DFT results

+1 charge state of ClV in 3C-SiC strained by (0, 0, +1)% with an isotopic composition of 0.8% carbon-13 and 3.2% silicon-29 by VASP (PBE) and PyCCE → contact coupling a of ¹³C at C1 36.1 MHz, nuclear memories per centre 0.381, Ramsey time T2* 2.71 µs
Ni3RhGa3Ge [R3] by r2SCAN meta-GGA → formation energy -0.43 eV per atom